Compound & Space group & System & Functional & Remark & Result \\
\hline
Ti2MnFe & Fm-3m & (110) surface, 4.1 Å film & DFT-r2SCAN & doubtful & electronic DOS in a window of about ±0.2 eV centered on the Fermi energy 0.860 states/eV per atom; spin polarization near the Fermi level -24.27 %; largest atomic spin magnetic moment 3.404 Bohr magnetons \\
orthorhombic Pd$_{2}$In & Pnma & (001) surface, 16.5 Å thin film & DFT-HSE06 & - & electronic DOS in a window of about ±0.2 eV centered on the Fermi energy 0.305 states/eV per atom \\
monoclinic TaMoSe$_{4}$ & Pm & 2D slab, 3 monolayers & optPBE-vdW & - & electronic DOS in a window of about ±0.2 eV centered on the Fermi energy 0.562 states/eV per atom \\
LuCuIn & P-62m & (10-10) surface, 6.3 Å film & AM05 & - & electronic DOS in a window of about ±0.2 eV centered on the Fermi energy 0.833 states/eV per atom \\